Calculated properties

V$_6$CN$_2$ (space group P312, no. 149) | HSE12 | lowest optical phonon frequency at Γ (imaginary shown as negative) 218.0 cm-1
YIrAl$_4$Si$_2$ (space group P4/mmm, no. 123) | HSE06 | density of electronic states g(E) within roughly 0.2 eV on either side of the Fermi level 0.200 states/eV per atom
ordered MgS$_{0.5}$Te$_{0.5}$ (space group I$\bar{4}$2d, no. 122) | r2SCAN | lowest optical phonon frequency at Γ (imaginary shown as negative) 72.72 cm-1 | isotropic average of the lattice thermal conductivity tensor at 300 K 8.791 W/(m K) | lattice contribution to the thermal conductivity normal to the c axis at 300 K 8.902 W/(m K) | c-axis lattice thermal conductivity at 300 K 8.569 W/(m K) | isotopically pure lattice thermal conductivity κ$_{pure}$ at 300 K, averaged over x, y and z 9.154 W/(m K)
monoclinic Cu$_2$SiS$_3$, [010], [100] shear strain component = +3.6% | HSE06 | lowest optical phonon frequency at Γ (imaginary shown as negative) 63.59 cm-1
HfZrO4 (space group I-4m2), +1.5% biaxial strain in the (001) plane, other dimensions held | PBEsol | total energy per atom referenced to zero strain 8.199 meV/atom | average in-plane stress (tensile positive) 6.420 GPa
Mg$_4$SnSiO$_8$ (space group P3m1, no. 156) | r2SCAN | unit-cell parameter a 6.024 Å | lattice parameter c 5.016 Å | mass density 3.918 g/cm^3 | average nearest-neighbor distance ⟨d$_{NN}$⟩ 1.856 Å
RhAl$_7$ (space group P4/mmm, no. 123) | TPSS | density of electronic states g(E) within roughly 0.2 eV on either side of the Fermi level 0.339 states/eV per atom
CaMnF$_6$ (space group R$\bar{3}$, no. 148), uniaxial [0001] strain of -3% | optB86b-vdW+U | largest atomic spin magnetic moment 2.907 μB
Gd3ScO (space group Pm-3m), at 4.5 GPa | WC (remark: not the ground state) | total magnetic moment per atom 4.29 μB/atom
GaAl$_2$BP$_4$ (space group P3m1, no. 156), biaxially strained by +0.5% in the (0001) plane | r2SCAN | calculated E$_{gap}$ 1.02 eV
Al$_4$Ga$_2$SbAs$_5$ (space group R3, no. 146) | HSE06 | mass density 4.302 g/cm^3 | average nearest-neighbor distance ⟨d$_{NN}$⟩ 2.477 Å | unit-cell parameter a 7.040 Å | lattice parameter c 20.07 Å | average distance from Sb to its 4 nearest neighbors 2.616 Å | average distance from As to its 4 nearest neighbors 2.473 Å
HfTaSi (space group Ima2, no. 46) | HSE06 (remark: without LO-TO splitting) | highest phonon wavenumber at q = 0 (without LO–TO splitting) 394 cm-1
Ga$_3$AlNP$_3$ (space group Pmm2, no. 25) | LDA | electron effective mass 0.16 mₑ
chalcopyrite cadmium tin phosphide (space group I$\bar{4}$2d, no. 122), [110], [001] shear strain component = +1.5% | PBEsol | total energy per atom referenced to zero strain 0.721 meV/atom | shear stress σ$_s$ 0.615 GPa
SrInGaSnO$_6$ (space group R3, no. 146) | DD-PBE0 | calculated minimum vertical band gap 4.149 eV
rubidium azide (space group P4/mmm, no. 123), constrained to the KN$_3$ lattice | PBEsol | calculated minimum vertical band gap 3.713 eV